DFT results

Nb4 Ru8 Ta1 Ti3 [P4mm]
functional: DFT (PBE)
formation enthalpy: -0.43 eV/atom

ordered Sc2Ga0.5Al0.5As3 [P3m1]
functional: DFT (r2SCAN)
formation enthalpy: -0.90 eV/atom